- cubic InP (F4̄3m), substitutional Ag impurity at the In site (AgIn), in its lowest form at each charge: DD-r²SCAN relaxation volume for q = -1, E_F at the VBM -5.3 Å3, relaxation volume for q = -1, E_F at the CBM -19.3 Å3, ∂E^f/∂ε_biax, (001) plane, tensile ε > 0, q = -1, E_F = VBM 21 meV/%, minimum ∂E_form/∂ε over orientations, uniaxial tension along [110] with lateral relaxation, charge state -1, Fermi level at E_v -10 meV/%, upper limit over orientations of the formation energy vs. tensile strain slope, uniaxial stress along [110], charge -1, Fermi energy at the valence band edge 32 meV/%
- NiAl (Pm-3m), Be migration by the vacancy mechanism, on Ni's site, paired with a vacancy of Ni: optB86b-vdW on r²SCAN geometries (remark: not checked against measurements; an upper bound; activation energies built on it missed their lab check) migration energy for three-dimensional diffusion 2.29 eV, energy of the highest solute–vacancy exchange transition state above the lowest-energy solute–vacancy pair 1.18 eV
- indium gallium zinc oxide (InGaZnO₄), knocked-on oxygen atom, layered, Ga/Zn-ordered structure, axes b < a < c, bonded to 3 In and 1 Zn, 182-atom cell at 0 K, kicked about 3° off [010], 43° from pointing at a bonded neighbour, on a line that passes 0.2 Å from the O atom 3.3 Å ahead, one trajectory after a recoil of 14.3 eV: r²SCAN molecular dynamics (remark: may be off, as a trajectory didn't conserve energy well) primary knock-on atom (PKA) kinetic energy E_k at a simulation time of 28.71 fs 3.52 eV, primary knock-on atom (PKA) kinetic energy E_k at a simulation time of 42.85 fs 0.38 eV, primary knock-on atom (PKA) kinetic energy E_k at a simulation time of 62.14 fs 0.20 eV, primary knock-on atom (PKA) kinetic energy E_k at a simulation time of 92.6 fs 0.26 eV, primary knock-on atom (PKA) kinetic energy E_k at a simulation time of 142.03 fs 0.32 eV, primary knock-on atom (PKA) kinetic energy E_k at a simulation time of 208.13 fs 0.05 eV
- monoclinic ZrO2 (P21/c), interstitial C, net spin 0 μB at charge +2 and 1 μB at charge +1: DD-r²SCAN + one-dimensional multiphonon theory with HSE06 coupling (remark: one charge is never the lowest (negative U); the host also self-traps holes; depends on where the coupling is taken; such values missed their lab check badly, and real capture can be far faster) hole capture cross-section σ_p at room temperature via direct multiphonon emission, defect charge q = +1 before capture 5.2e-24 cm²
- Al occupying Mo sites at the coincidence-lattice interface of tetragonal MoSi₂(110) against Ta-terminated TaN(0001) (WC structure), one solute atom per 0.71 nm², matched at 4:9 surface cells, rotated by 0.1°, TaN strained by 2.8% and 2.5%: RPBE (remark: the same calculation in r2SCAN missed its lab check; an idealized interface, with no sites tried inside the TaN; the conductor would break within itself first) free-surface minus interface segregation energy per solute atom (Rice-Wang, negative = embrittling), with the solute on the MoSi₂ fracture surface -0.97 eV
- SiH₂Cl₂ adsorbed on GaN(101̄0) with one OH on each top Ga and one H on each top N, coverage 1.01 per nm², intact: r²SCAN+rVV10 (remark: at best metastable, as a reacted form is lower in r2SCAN+rVV10) shortest Si-O bond length between adsorbate and surface 1.70 Å, shortest H···Cl hydrogen-bond distance (surface O-H donor) 2.23 Å, largest change in silicon-chlorine bond length on adsorption 0.332 Å, largest change in silicon-hydrogen bond length on adsorption -0.009 Å
- polar orthorhombic (Pca21) HfO₂ with Be on 3.12% of the cation sites and compensating vacancies on 1.56% of the O sites, clamped to the polar phase's (111) plane at -2% biaxial strain, in its own lowest orientation, one quasi-random Hf31BeO63 cell: LDA (remark: not checked against measurements) energy referenced to the polar Pca21 film 0.1 meV per formula unit
- clean Sb-terminated Si(001)-(2×1), reaction N (adatom) + Sb (top layer) → N (top layer) + Sb (adatom) (incorporation of an adatom), 2.36 nm² cell: rev-vdW-DF2//r²SCAN+rVV10 (remark: not checked against measurements; includes a rearrangement of the surface) incorporation energy (negative if favorable) -2.20 eV
- gallium phosphide (GaP) (F4̄3m), knocked-on gallium atom, bonded to 4 P, 144-atom cell at 0 K, kicked about 3° off [100], 53° from pointing at a bonded neighbour, on a line that passes 1.8 Å from the P atom 4.2 Å ahead, one trajectory after a recoil of 18.8 eV: r²SCAN molecular dynamics recoil atom displacement after 59.41 fs 3.43 Å, recoil atom displacement after 86.4 fs 3.95 Å, recoil atom displacement after 132.57 fs 3.86 Å, recoil atom displacement after 194.89 fs 3.49 Å, recoil atom displacement after 294.03 fs 3.88 Å, recoil atom displacement after 434.9 fs 5.42 Å
- CuAu-ordered AlGaAs₂ (P4̄m2), Pd at an interstitial site (Pdᵢ), an ordered alloy: DD-RSH-CAM (remark: a lower state may be missing; less sure for a partly filled d or f shell; this method missed its lab check) (+1/0) charge transition level above the VBM 0.18 eV, (+1/0) charge transition level below the CBM 1.84 eV
- tungsten sulfide (WS₂), knocked-on sulfur atom, 2H polytype, bonded to 3 W, 150-atom cell at 0 K, at r2SCAN+rVV10's lattice, kicked along [-1 0.24 0.76 0.03], 38° from pointing at a bonded neighbour, on a line that passes 0.9 Å from the S atom 3.0 Å ahead: r²SCAN molecular dynamics (remark: not checked against measurements) TDE for any surviving defect 19.7 eV, E_d (Frenkel defect, not necessarily of the primary knock-on atom) 19.7 eV
- Bi3SbTe6 (R-3m), interstitial Ru, an ordered alloy, with the pure elements as reservoirs: HSE06 (remark: a lower state may be missing; a hybrid suits this metal reservoir poorly; not checked against measurements) formation energy (E_F = E_g/2) 1.10 eV, equilibrium charge state for a mid-gap Fermi level 2 e, energy of formation for net charge +2 with the electron chemical potential at the VBM 0.39 eV, energy of formation for net charge +1 with the electron chemical potential at the VBM 0.82 eV, energy of formation for net charge 0 with the electron chemical potential at the VBM 1.27 eV
- hydrogenated a-SiC containing 42 atom % H (Si₄₀C₄₄H₆₀ supercell), reaction Si-H + H2S → Si-SH + H2 of one molecule with one Si-H bond, at one 1.49 Å bond picked for a low product, with the attacked Si bonded to 1 H and 3 C, and the leaving H to 1 Si, with the molecule beside it, before it reacts: r²SCAN+rVV10 (remark: the glass is a bond-switching model) atoms-in-molecules (AIM) charge on the Si undergoing attack 2.76 e, partial charge (Bader) on the leaving H -0.68 e, q_Bader(S of the molecule) 0.08 e, atoms-in-molecules (AIM) net charge of the transferred hydrogen -0.06 e
- a-In–Ga–Zn–O with cation ratio In:Ga:Zn = 3:1:1, O atom (neighbours In at 2.09 Å (which has 6 O), In at 2.21 Å (5 O), In at 2.22 Å (6 O), Zn at 2.37 Å (5 O); 2.62 Å from the defect) at an O vacancy with one H 2.2 Å away (charge -1; as H on metal; the missing O was bonded to 2 In and 1 Zn; the metals nearest to the vacant site are In at 1.6 Å, Zn at 1.7 Å, In at 2.4 Å, Ga at 3.3 Å and In at 3.5 Å): LAK ΔSCF on r²SCAN geometries (remark: not checked against measurements; a learned potential made the glass; it may ionize in a larger cell; metals trap two of the electrons, and in HSE06 such forms are almost never as stable as charge +1; without the cell's charged background, about 0.2 eV higher per unit of positive charge) oxygen 1s core-level binding energy minus its mean value in the film without defects -0.66 eV
- substitutional Pd on the Ta site in amorphous Ta₃₉Al₁₄N₄₇, mean over sites: RPBE on r²SCAN geometries (remark: not checked against measurements; a learned potential made the glass; some hops differ from the host atom's; some hops don't start from their lowest state; sites were chosen for an easy hop of the host's atom) binding energy to a neighboring Ta vacancy (positive = attractive) -0.56 eV, vacancy-hop activation energy relative to Ta self-diffusion (migration barrier difference minus binding energy) -0.43 eV
- Sn_3 cluster on W(110) with a 1/2 ML (2×1) O overlayer in threefold hollows, unreacted with the surface: r²SCAN+rVV10 (remark: this method missed its lab check) E(heaped or upright) − E(flat-lying) 0.86 eV
- Ni in place of one Ta atom 0.6 Å below the N-terminated ε-TaN(10-11) surface: RPBE on rescaled rev-vdW-DF2 geometries (remark: the same calculation in rev-vdW-DF2 missed its lab check on pure metals) substitutional defect formation energy E_f (μ_Ni from ferromagnetic bulk Ni, μ_Ta from bulk Ta) 1.06 eV, impurity segregation energy, E(this site) − E(same site type 3.7 Å deep) -2.80 eV
- hafnium zirconium oxide (HfZrO₄) (Pc), substitutional Ta impurity at the Hf site paired with a substitutional Sr impurity at the Hf site (TaHf–SrHf), polar orthorhombic phase, Hf and Zr in alternate (001) planes, charge 0, spin 1/2, about C1 symmetry: r²SCAN on HSE06 geometries (remark: this charge is never the stable one) combined contribution of all hafnium atoms to the net spin magnetisation -0.02 electrons, combined contribution of all oxygen atoms to the net spin magnetisation 1.00 electrons, combined contribution of all strontium atoms to the net spin magnetisation 0.02 electrons, combined contribution of all tantalum atoms to the net spin magnetisation 0.00 electrons, combined contribution of all zirconium atoms to the net spin magnetisation -0.01 electrons
- subsurface interstitial H under the stepped Rh(211) surface, 1.4 H atoms/nm², most stable site 2.15 to 4.3 Å deep: rev-vdW-DF2 (remark: this method missed its lab check on pure metals) energy with respect to surface-adsorbed H 0.93 eV
- a Si vacancy near the interface of nitrided SiO2 on the polar faces of 4H-SiC, 3.2 Å into the 4H-SiC from interface 1, the Si face, (0001), of 4H-SiC against nitrided SiO2: r²SCAN (remark: one site in one model; the defect moves or rebonds away from this site; its rebonding leaves an atom further out short of a bond; the same calculation in HSE06 missed its lab check) ε(+2/+1) − E_VBM, 4H-SiC 0.64 eV, ε(+1/-1) − E_VBM, 4H-SiC 1.33 eV
- Ta(N(CH3)2) adsorbed on Al-terminated Al3Ta(110) precovered with 17.2 Al per nm², 1.4 nm² cell: optB88-vdW//rev-vdW-DF2 (remark: the same calculation in rev-vdW-DF2 missed its lab check on clean surfaces; the surface itself rearranges; an adsorbed state may be short-lived) formation energy ΔE_f with respect to solid tantalum and gaseous CH₄, NH₃ and H₂ 1.91 eV, E_ads − E_ads(clean surface), positive if weaker -0.41 eV
- the aqueous cleavage of the Si-O bond of Si(OH)2F-OSi(OH)3 (a cluster model of SiO2) by F⁻, no further explicit waters, etchant at 1 mol/L, associative path: DLPNO-CCSD(T)/CBS//B3LYP-D4 plus ωB97M-V/SMD solvation (remark: this method missed its lab check; with so few waters the barrier may be far off) ΔG‡ at 25 °C (maximum rise in G from the reactants or any prior minimum) 66.1 kJ/mol, lg(k/s⁻¹) per bond from Eyring theory at 25 °C and c(etchant) = 1 mol/L 1.2
- gallium zinc oxide (amorphous, 1 Ga per 1 Zn), Zn atom (bonded to 6 O; to 5 O without the defect; 2.46 Å from the defect) at interstitial H (charge -1; as a hydroxyl; nearest metals Zn at 2.2 Å, Zn at 2.5 Å, Ga at 2.7 Å, Ga at 2.8 Å and Ga at 3.0 Å): LAK on r²SCAN geometries (remark: such values missed their lab check; a learned potential made the glass; metals trap two of the electrons) ⁶⁷Zn NMR quadrupolar coupling parameter C_Q 23.9 MHz
- ZnO(101̄0) (wurtzite), fluorinated, 11.9 F per square nanometre, surface Zn atom (bonded to 3 F and O, and to Cl of the adsorbate; 1.4 Å below the adsorbate-free surface's top heavy atom) beside reacted AlCl3 (split into AlCl2 (on F and O) and Cl (on Zn)), coverage 0.75 per nm²: r²SCAN ΔSCF on r²SCAN+rVV10 geometries (remark: its lab check passed, but had no case like this; the surface is metastable, as it has a lower form; its calibration, in a metal, may not carry over; other products may be lower) Zn 2p3/2 BE (vs. E_vac of the adsorbate-free surface, one-point calibration to experiment) 1028.64 eV